r2SCAN+D3(BJ)-ATM gives the (10-10) surface of 6H-ZnS [P63mc] (11.1 Å film) (remark: doubtful: it includes the strain energy of another functional's geometry) a γ_surf of 0.99 J/m^2.
PBEsol gives a (001)-oriented C54-titanium disilicide surface (4.3 Å thick) a γ_surf of 2.05 J/m^2.
r2SCAN+D3(BJ) predicts that a (0001)-oriented hcp lutetium surface (8.0 Å thick) (remark: doubtful: it includes the strain energy of another functional's geometry) has a γ_surf of 1.44 J/m^2.
PBEsol predicts that a (010)-oriented Al3AsPSb surface [Cm, No. 8] (4.1 Å thick) has a γ_surf of 0.63 J/m^2.
WC predicts that the (100) surface of B19 MoIr [Pmma] (13.4 Å film) (remark: doubtful: it includes the strain energy of another functional's geometry) has a γ_surf of 2.80 J/m^2.
r2SCAN predicts that the (100) surface of anhydrite (calcium sulfate) [Cmcm, No. 63] (7.0 Å thick) has a γ_surf of 0.34 J/m^2.
PW91 gives the (100) surface of lanthanum nickel germanide (LaNi2Ge2) [I4/mmm, No. 139] (8.3 Å thick) (remark: doubtful: it includes the strain energy of another functional's geometry) a γ_surf of 1.31 J/m^2.
AM05 predicts that the (11-20) surface of Co-Cu compound CoCu [R-3m, No. 166] (7.4 Å thick) (remark: doubtful: it includes the strain energy of another functional's geometry) has a γ_surf of 2.66 J/m^2.
MACE-MPA-0 (machine-learned potential) predicts that the (11-20) surface of Hf-Au-Ga compound HfAuGa [P-6m2, No. 187] (8.9 Å thick) has a γ_surf of 1.49 J/m^2.
r2SCAN gives the (10-10) surface of tantalum molybdenum nitride (TaMo3N4) [P-3m1, No. 164] (9.9 Å thick) a γ_surf of 2.21 J/m^2.
SevenNet-0 (machine-learned potential) gives the (100) surface of Nb2Mo3 [C2/m] (13.0 Å film) a γ_surf of 2.85 J/m^2.
SevenNet-l3i5 (machine-learned potential) predicts that the (110) surface of SnPb2S3 [I4/mmm] (6.0 Å film) has a γ_surf of 0.07 J/m^2.
r2SCAN predicts that the (11-20) surface of sodium palladium carbide (Na2PdC2) [P-3m1, No. 164] (6.7 Å thick) has a γ_surf of 0.51 J/m^2.
r2SCAN gives the (100) surface of strontium hafnium tin oxide (Sr2HfSnO6) [I4/m, No. 87] (8.7 Å thick) a γ_surf of 1.40 J/m^2.
LDA gives the (110) surface of rubidium sodium fluoride (RbNaF2) [P4/mmm, No. 123] (5.3 Å thick) a γ_surf of 0.21 J/m^2.
MACE-MPA-0 (machine-learned potential) predicts that the (001) surface of cobalt nickel silicide (Co2NiSi6) [Immm, No. 71] (5.6 Å thick) has a γ_surf of 1.50 J/m^2.